First-principles data

Q: What does B2GP-PLYP-D3(BJ)//ωB97X-D3(BJ) give for the gas-phase dissociation HfI(NMe2)3 → Hf(NMe2)3 + I (remark: not checked against measurements)?
A: The bond dissociation energy at 0 K is 4.43 eV.

Task: estimate the rev-vdW-DF2 result for the reaction Al(CH3)(Cp)* → Al(CH3)* + (Cp)* on Al-terminated RuAl(100).
Answer: Al-C distance in the transition state (breaking bond) 2.76 Å, magnitude of the transition state's imaginary frequency (rigid slab) 180 cm-1, net Bader charge on the adsorbate in the transition state -0.37 e and zero-point correction to the forward barrier -0.03 eV